Calculated properties

According to r²SCAN, MgCd2HgS4 (I-42m) (+0.5% biaxial strain in the (001) plane) has a strain energy of 0.180 meV/atom and an average in-plane stress (tensile positive) of 0.231 GPa. At the PBEsol level, wurtzite AlN (P63mc) (+0.5% uniaxial strain along [0001]) shows a strain energy of 0.254 meV/atom and a uniaxial tensile stress (negative in compression) of 1.565 GPa.